Within BLYP, Ti3WRu2 in P4/mmm is found to have a formation energy of -0.51 eV per atom.
Within SevenNet-l3i5 (machine-learned potential), PdNiCu4 in No. 123 is found to have a formation energy of -0.03 eV per atom.
Within PET-OMAD-S (machine-learned potential), AuSnBi in No. 216 (remark: without LO-TO splitting) is found to have a highest zone-center phonon frequency of 89 cm⁻¹.
Within DFT (LDA), CaGeIn4O8 in R3m is found to have a theoretical band gap of 0.99 eV.
Within DFT-r2SCAN, Ag2Cu3Al2 in No. 12 (-1% strain applied along the [001] axis) is found to have a lattice constant a of 9.268 Å, a lattice constant b of 2.987 Å, a lattice constant c of 7.068 Å, a density of 7.830 g/cm³, a mean distance to the nearest neighbour of 2.546 Å and a shortest distance from Al to its first shell of neighbours of 2.535 Å.
Within DFT-r2SCAN, YAlWSe6 in No. 149 is found to have a formation energy of -0.85 eV per atom.
ZrSnSe2Te2 in No. 12 was studied in PET-MAD-S 1.6 (machine-learned potential), where its formation energy equals -0.79 eV per atom.
Au3Si in No. 65 was studied in BEEF-vdW (remark: doubtful: it relaxed to a cell whose proportions differ from the given one's by over 8%), where its volume equals 18.0 Å³ per atom.
Within TM, HfNb2TiC4 in No. 10 is found to have a density of states within about 0.2 eV of the Fermi level of 0.312 states/eV per atom.
Within MACE-MPA-0 (machine-learned potential), Zn3V2O8 in No. 2 (at 10 GPa) is found to have a lowest optical phonon at the zone centre (negative if imaginary) of -72.28 cm⁻¹.
Within DFT-HSE06, FeCo4Ge3 in No. 123 is found to have a net magnetic moment of 1.04 μB per atom.
Within DFT-HSE06, Ag2Ga2S3Te in No. 5 (under biaxial strain of -1.5% in the (010) plane) is found to have a theoretical band gap of 1.91 eV.
Ba2PCl in No. 166 was studied in DFT-PBEsol, where its bulk modulus equals 31 GPa.
RuPtGaAl in No. 216 was studied in HISS (remark: without LO-TO splitting), where its highest zone-center phonon frequency equals 302 cm⁻¹.
Within DFT-PBEsol, Hf5W in No. 123 is found to have a lowest optical phonon at the zone centre (negative if imaginary) of 54.06 cm⁻¹.
Within DFT-PBEsol, CaMgZnAl in No. 216 (at 1.5 GPa) (remark: without LO-TO splitting) is found to have a highest zone-center phonon frequency of 268 cm⁻¹.
Cu3AsS4 in P-43m (-2% uniaxial strain along [110]) was studied in DFT-PBEsol (remark: without LO-TO splitting), where its highest zone-center phonon frequency equals 334 cm⁻¹.
Within DFT-PBEsol, Ag2AlGaS2Te2 in No. 1 (remark: doubtful) is found to have a static dielectric constant of 11.4.
Within DFT-HSE06, Ag2GaBSe4 in I-4 (remark: doubtful) is found to have a hole mass (harmonic mean over directions) of 0.690 m_e.
Within DFT-HSE06, Mg4Au4AlGa3 in P-43m is found to have a density of states within about 0.4 eV of the Fermi level of 0.333 states/eV per atom, a highest zone-centre vibration of the computed cell of 274.3 cm⁻¹ and an energy of mixing from MgAuGa and MgAuAl in the F-43m structure of -1.379 meV/atom.
Within PET-OMAD-S (machine-learned potential), In3BP2Sb2 in No. 8 is found to have a lowest optical phonon at the zone centre (negative if imaginary) of 33.28 cm⁻¹.
Ba3Sr3O2S4 in No. 8 was studied in BEEF-vdW, where its hole mass (harmonic mean over directions) equals 0.781 m_e.
Sc2Ir in No. 139 was studied in DFT-r2SCAN (remark: without LO-TO splitting), where its highest zone-center phonon frequency equals 276 cm⁻¹.
Within DFT-r2SCAN, BaRh2Zn in No. 166 is found to have a formation energy of -0.36 eV per atom.
AgCuAl2O4 in No. 187 was studied in rMS-RPBEl (remark: doubtful), where its hole mass (harmonic mean over directions) equals 6.803 m_e.
Within HSE03, MgCd2ZnTe4 in No. 160 is found to have a volume of 33.5 Å³ per atom.
La2SnPbO2 in No. 99 was studied in MACE-MPA-0 (machine-learned potential), where its highest zone-centre vibration of the computed cell equals 461.2 cm⁻¹ and its energy of mixing from LaSnO and LaPbO in the P4/nmm structure equals 1.468 meV/atom.
In experiments on unstrained SnO2 (rutile, P42/mnm), the band gap is 3.5 eV. Within QSGW, rutile SnO2 in No. 136 (under biaxial strain of +0.75% in the (100) plane) is found to have a theoretical smallest direct gap of 3.821 eV.
ScAlN2 in No. 141 (under biaxial strain of -3% in the (110) plane) was studied in mBEEF, where its volume equals 9.6 Å³ per atom.
YCu3Ga2 in No. 65 was studied in DFT-r2SCAN, where its density of states within about 0.2 eV of the Fermi level equals 0.335 states/eV per atom, its Drude plasma energy (mean over directions) equals 5.843 eV and its resistivity times mean free path, ρλ (mean over directions) equals 11.66 10⁻¹⁶ Ω m².
Within DFT-r2SCAN, LaTi2Zn4 in No. 139 is found to have a resistivity at 300 K of 26.4 μΩ cm.
Within DFT-HSE06, Cs2ZnF5 in No. 123 (under biaxial strain of -1% in the (001) plane) is found to have a lowest optical phonon at the zone centre (negative if imaginary) of 53.95 cm⁻¹.